Compound; Space group; System; experiment; Theory; Remark; Result
LaPt₂Zn₂ intermetallic; P4/mmm, No. 123; -; -; vdW-DF3-opt2; -; lowest optical phonon at the zone centre (negative if imaginary) 66.24 cm⁻¹
C₃H₁₂GaN; R3m, No. 160; -; -; HSE06+D3; doubtful: two programs disagree under rVV10; lowest optical phonon at the zone centre (negative if imaginary) -38.02 cm⁻¹
magnesium mercury oxide (Mg₂HgO₃); R3̄m, No. 166; -; -; PBEsol; -; lowest optical phonon at the zone centre (negative if imaginary) 108.0 cm⁻¹
In₂Si₂S₃O₃; P1, No. 1; -; -; HSE06; -; lowest optical phonon at the zone centre (negative if imaginary) 58.95 cm⁻¹
cesium silver bromide (Cs₂AgBr); R3m, No. 160; -; -; PBEsol; -; "lowest optical phonon at the zone centre (negative if imaginary) 41.60 cm⁻¹; mean electronic relative permittivity 3.745; long-wavelength refractive index (mean over directions) 1.935"
γ′-Ni3Al; Pm-3m; +2% uniaxial strain along [001], other dimensions held; -; r2SCAN; -; lowest optical phonon at the zone centre (negative if imaginary) 208.9 cm⁻¹
strontium copper fluoride (SrCu₂F₆); P3̄1m, No. 162; -; -; PBEsol; -; lowest optical phonon at the zone centre (negative if imaginary) 89.83 cm⁻¹
orthorhombic BaSi₂; -; -0.8% (010) biaxial strain; -; r2SCAN; -; lowest optical phonon at the zone centre (negative if imaginary) 54.21 cm⁻¹
B₄P₂BiSb; P4̄m2, No. 115; -; -; PET-OMat-S (machine-learned potential); -; lowest optical phonon at the zone centre (negative if imaginary) 90.15 cm⁻¹
2H beta-GaSe; -; -1.5% uniaxial deformation along [11̄00]; -; rVV10; -; lowest optical phonon at the zone centre (negative if imaginary) 17.18 cm⁻¹
bismuth molybdenum nitride (BiMoN₃); Cmcm, No. 63; -2% (001) biaxial strain; -; r2SCAN; -; lowest optical phonon at the zone centre (negative if imaginary) 18.92 cm⁻¹
PbLi₂GeS₄; I4̄2m, No. 121; cell parameters taken from Li₂PbGeSe₄; -; r2SCAN; -; "lowest optical phonon at the zone centre (negative if imaginary) -79.28 cm⁻¹; mean electronic relative permittivity 6.354; long-wavelength refractive index (mean over directions) 2.521; birefringence (extraordinary less ordinary index) 0.091"
Al₂GeS; I4̄2d, No. 122; -1.5% (110) biaxial strain; -; PBE0+SOC; -; lowest optical phonon at the zone centre (negative if imaginary) 98.12 cm⁻¹
zircon-type VLuO₄; -; -1.2% uniaxial deformation along [001]; -; PBEsol; -; "lowest optical phonon at the zone centre (negative if imaginary) 90.43 cm⁻¹; mean electronic relative permittivity 4.492; long-wavelength refractive index (mean over directions) 2.119; birefringence (extraordinary less ordinary index) 0.194"
MoNa₂O₂S₂; C2/c, No. 15; -; -; r2SCAN; -; lowest optical phonon at the zone centre (negative if imaginary) 42.49 cm⁻¹
SnAs₂O₆F₂; P3̄m1, No. 164; -; -; rVV10; -; lowest optical phonon at the zone centre (negative if imaginary) -129.6 cm⁻¹
Zn₄S₃Te; R3m, No. 160; -1.5% uniaxial deformation along [0001]; -; PET-OMAD-S (machine-learned potential); -; lowest optical phonon at the zone centre (negative if imaginary) 39.03 cm⁻¹
lead zinc sulfide (Pb₃ZnS₄); P4/mmm, No. 123; -; -; PET-OMat-S (machine-learned potential); -; lowest optical phonon at the zone centre (negative if imaginary) -149.5 cm⁻¹
cesium palladium bromide (CsPdBr₃); C2/m, No. 12; +4.5% (100) biaxial strain; -; PBEsol; -; lowest optical phonon at the zone centre (negative if imaginary) 10.02 cm⁻¹
In₂CuPSe₂; I4̄m2, No. 119; P = 4 GPa; -; BLYP+SOC; -; lowest optical phonon at the zone centre (negative if imaginary) 47.46 cm⁻¹
Zn₅STe₄; R3m, No. 160; +3.38% shear deformation between [112̄0] and [0001]; -; HSE06; -; lowest optical phonon at the zone centre (negative if imaginary) 31.08 cm⁻¹
Zn₃Hg₄Se₂Te₅; R3m, No. 160; +2.4% (112̄0) biaxial strain; -; PET-OMAD-S (machine-learned potential); -; lowest optical phonon at the zone centre (negative if imaginary) 14.45 cm⁻¹
Ca2Al2Se5; P-3m1; +1.5% biaxial strain in the (0001) plane; -; LDA; -; lowest optical phonon at the zone centre (negative if imaginary) 36.99 cm⁻¹
NaBO₂; Cc, No. 9; -; NaBO2 (R-3c): refractive index = 1.461 (at 589 nm, least principal value); PBEsol; -; "lowest optical phonon at the zone centre (negative if imaginary) 58.42 cm⁻¹; mean electronic relative permittivity 2.218; long-wavelength refractive index (mean over directions) 1.489"
Ga₅InP₃Sb₃; P3m1, No. 156; -; -; PBEsol; -; lowest optical phonon at the zone centre (negative if imaginary) 26.40 cm⁻¹
InAgC₄N₄; P4̄3m, No. 215; P = 1.5 GPa; -; PBEsol; -; "lowest optical phonon at the zone centre (negative if imaginary) -38.06 cm⁻¹; mean electronic relative permittivity 2.407; long-wavelength refractive index (mean over directions) 1.552; birefringence (extraordinary less ordinary index) 0.000"
zinc-blende BeS; F-43m; -1% biaxial strain in the (110) plane; -; sX-LDA; -; lowest optical phonon at the zone centre (negative if imaginary) 600.3 cm⁻¹
NbRh₃ intermetallic; Pm3̄m, No. 221; -; -; HISS; -; lowest optical phonon at the zone centre (negative if imaginary) 155.2 cm⁻¹
Ga2Al3Bi5; I-4m2; -; -; r2SCAN; -; lowest optical phonon at the zone centre (negative if imaginary) 34.99 cm⁻¹
CMo₂; P3̄m1, No. 164; +1.5% (101̄0) biaxial strain; -; r2SCAN; -; lowest optical phonon at the zone centre (negative if imaginary) 177.9 cm⁻¹
fluorite-type Al₂Pt; Fm3̄m, No. 225; +2.25% shear deformation between [001] and [110]; -; r2SCAN; -; lowest optical phonon at the zone centre (negative if imaginary) 234.1 cm⁻¹
Al₄PN₂Sb; Pm, No. 6; -; -; SevenNet-0 (machine-learned potential); -; lowest optical phonon at the zone centre (negative if imaginary) 73.84 cm⁻¹